Calculated properties

[DFT-HSE06] GaAsS3Se (space group P1, No. 1), neutral He interstitial defect (He_i), 36-atom cell, from the pure elements (remark: doubtful: it includes the strain energy of another functional's geometry): defect formation energy = 0.59 eV
[r2SCAN+SOC] TaPt3S4Se4 (space group P3m1, No. 156), neutral Se vacancy (V_Se) (site 4 of 4), 36-atom cell, from the pure elements (remark: doubtful: it includes the strain energy of another functional's geometry): defect formation energy = 1.71 eV